Calculated properties

Task: estimate the HISS result for the (10-10) face of CdSn3Se4 (space group No. 166) (3.6 Å film).
Answer: electron affinity 4.26 eV